Crystal  Space group  System  Method  Result
Au₃Cu₂In  #65  (0 1 0) slab, 6.5 Å thick  PBEsol  D(E) averaged from about 0.2 eV below to about 0.2 eV above EF 0.347 states/eV per atom
Nb₂MoVS₈  #25  -  r2SCAN+D3(BJ)  cell length a 3.266 Å; unit cell dimension b 12.13 Å; unit cell dimension c 5.649 Å